formula	case	functional	remark	result
a Ga dangling bond (backed by three N) with added H near the interface of Al2O3 on Al0.25Ga0.75N(0001)	0.8 Å into the Al0.25Ga0.75N from interface 1, the Ga face, (0001), of Al0.25Ga0.75N against Al2O3	HISS	one site in one model; a metastable level in HSE06; a lower structure may be missing; the passivant doesn't stay bonded at the defect; the defect moves or rebonds away from this site; the same calculation in HSE06 missed its lab check	(+2/+1) charge transition level above the VBM of Al0.25Ga0.75N 2.76 eV; (+1/0) charge transition level above the VBM of Al0.25Ga0.75N 1.08 eV
N vacancy near the interface of Si3N4 deposited on the polar faces of Al0.25Ga0.75N	5.3 Å into the amorphous Si3N4 from interface 2, the N face, (000-1), of Al0.25Ga0.75N against Si3N4, at a site bonded to 3 Si	TASK	one site in one model; a metastable level in HSE06; a lower state of another sort isn't counted; the same calculation in HSE06 missed its lab check	(0/-1) charge transition level above the VBM of Al0.25Ga0.75N 2.59 eV